Simulation summary

compound  symmetry  method  bulk modulus K [GPa]  expt.
cubic CeS  Fm-3m  MS2  78  bulk modulus = 82 GPa (powder, isothermal, static compression)
orthorhombic OsB2  Pmmn  r2SCAN0  347  bulk modulus = 365 GPa